Calculated properties

Crystal & Space group & System & Theory & Result & measured \\
\hline
Ti3V2N5 & P2/c & - & r2SCAN meta-GGA & density 5.64 g cm⁻³; ΔE vs. competing phases 42 meV per atom; crystal binding energy relative to isolated atoms 6.40 eV per atom; total density of states (TDOS) at E$_F$ 0.38 per eV per atom & - \\
monoclinic BBeO$_5$ScSr & Cm, no. 8 & - & r2SCAN meta-GGA & density 4.19 g cm⁻³; crystal binding energy relative to isolated atoms 6.41 eV per atom & - \\
monoclinic CHf$_2$Ta & C2, no. 5 & - & r2SCAN meta-GGA & density 13.50 g cm⁻³; ΔE vs. competing phases 41 meV per atom; crystal binding energy relative to isolated atoms 7.62 eV per atom; total density of states (TDOS) at E$_F$ 0.62 per eV per atom & - \\
orthorhombic N$_3$Nb$_2$ & Pnma, no. 62 & - & r2SCAN meta-GGA & density 7.57 g cm⁻³; ΔE vs. competing phases 13 meV per atom; crystal binding energy relative to isolated atoms 6.57 eV per atom; total density of states (TDOS) at E$_F$ 0.24 per eV per atom & - \\
hexagonal InO$_9$W$_3$ & P6mm, no. 183 & no spin & r2SCAN meta-GGA & density 7.45 g cm⁻³; crystal binding energy relative to isolated atoms 6.15 eV per atom; total density of states (TDOS) at E$_F$ 0.108 per eV per atom & - \\
monoclinic LaCmAu$_2$ & P2$_1$/m, no. 11 & - & r2SCAN meta-GGA & density 12.25 g cm⁻³; ΔE vs. competing phases 5 meV per atom; crystal binding energy relative to isolated atoms 4.50 eV per atom; total density of states (TDOS) at E$_F$ 0.60 per eV per atom & - \\
trigonal Ge$_2$O$_6$Te & P31m, no. 157 & - & r2SCAN meta-GGA & density 6.13 g cm⁻³; ΔE vs. competing phases 113 meV per atom; crystal binding energy relative to isolated atoms 4.47 eV per atom & - \\
tetragonal CuIn$_5$Sr & P4bm, no. 100 & - & r2SCAN meta-GGA & density 6.80 g cm⁻³; ΔE vs. competing phases 14 meV per atom; crystal binding energy relative to isolated atoms 2.82 eV per atom; total density of states (TDOS) at E$_F$ 0.26 per eV per atom & - \\
triclinic Sc$_2$Te$_5$W & P$\bar{1}$, no. 2 & - & r2SCAN+rVV10 & density 6.50 g cm⁻³; ΔE vs. competing phases 37 meV per atom; crystal binding energy relative to isolated atoms 4.57 eV per atom; total density of states (TDOS) at E$_F$ 0.14 per eV per atom & - \\
BaGeO2(SO4) & P-1 & - & r2SCAN+rVV10 & density 4.33 g cm⁻³; ΔE vs. competing phases 76 meV per atom; crystal binding energy relative to isolated atoms 5.17 eV per atom & - \\
monoclinic MoO$_5$Sb & Cc, no. 9 & - & r2SCAN+rVV10 & density 5.56 g cm⁻³; ΔE vs. competing phases 98 meV per atom; crystal binding energy relative to isolated atoms 5.06 eV per atom & - \\
monoclinic AuCuFe$_2$P$_2$ & Pm, no. 6 & - & r2SCAN+rVV10 & density 9.41 g cm⁻³; ΔE vs. competing phases 167 meV per atom; crystal binding energy relative to isolated atoms 4.32 eV per atom; total density of states (TDOS) at E$_F$ 0.35 per eV per atom & - \\
orthorhombic GaN$_2$Sc & Pnma, no. 62 & - & r2SCAN meta-GGA & density 5.21 g cm⁻³; ΔE vs. competing phases 311 meV per atom; crystal binding energy relative to isolated atoms 5.22 eV per atom & - \\
monoclinic CaN$_2$Ni & Pm, no. 6 & - & r2SCAN meta-GGA & density 3.54 g cm⁻³; ΔE vs. competing phases 141 meV per atom; crystal binding energy relative to isolated atoms 4.51 eV per atom; total density of states (TDOS) at E$_F$ 0.25 per eV per atom & - \\
Sn3SbAs & R-3m & - & r2SCAN+rVV10 & density 6.79 g cm⁻³; ΔE vs. competing phases 20 meV per atom; crystal binding energy relative to isolated atoms 3.28 eV per atom; total density of states (TDOS) at E$_F$ 0.29 per eV per atom & - \\
triphylite (FeLiO$_4$P) & - & - & r2SCAN+U & density 3.60 g cm⁻³; ΔE vs. competing phases -14 meV per atom & density 3.6 g/cm³ (olivine, theoretical density) \\